1. FeCo<sub>2</sub>Sn in P4/mmm, no. 123, biaxially strained by -1.6% in the (001) plane: optPBE-vdW density of states within about 0.2 eV of the Fermi energy 0.938 states/eV per atom, ⟨v<sub>F</sub>⟩ 2.383 10⁵ m/s, spin polarization near the Fermi level -55.39 %, maximum local spin moment 2.771 μ_B, strain energy 2.981 meV per atom, mean biaxial stress (tension positive) -1.407 GPa